Compound, System, Functional, Remark, Result
interstitial C at the coincidence interface of Si-terminated CoSi2(111) with Ti(0001), "one solute atom per 0.86 nm², matched at 7:12 surface cells, rotated by 10.9°, Ti strained by -2.2% and -2.2%", DFT (PBEsol), "the same calculation in r2SCAN missed its lab check; an idealized interface, with no sites tried inside the Ti; the partner has distorted; it's nearly two separate defects in one place; the fracture surfaces are metastable; the interface was relaxed in a higher electronic state; the conductor would break within itself first", "ΔW_sep per solute atom (Rice-Wang), solute on the CoSi2 fracture surface, negative for embrittlement 3.24 eV"
P_Al at the coincidence-site-lattice interface between Al-terminated θ-CuAl2(001) and N-terminated WC-type TaN(0001), "one solute atom per 1.08 nm², matched at 3:15 surface cells, rotated by 15°, TaN strained by 0.1% and -3.7%", DFT (PBEsol), "the same calculation in r2SCAN missed its lab check; an idealized interface, with no sites tried inside the TaN; may depend strongly on the coverage; the conductor would break within itself first; the fracture surfaces are metastable", "ΔW_sep per solute atom (Rice-Wang), solute on the CuAl2 fracture surface, negative for embrittlement -0.83 eV"